First-principles data

Crystal	Symmetry	Case	Method	E<sub>vac</sub> − E<sub>CBM</sub> [eV]
Al1 Ga2 Sb3(11-20) surface	P3m1, trigonal	8.6 Å thick film	PBEsol+D3(BJ)	3.92